1. copper chromium tin sulfide (Cu2CrSnS4) (I-42m, #121): HSE06 computed bandgap energy 0.7 eV
2. Sr2ZrCl8 (P21/c): r2SCAN+rVV10 computed bandgap energy 3.8 eV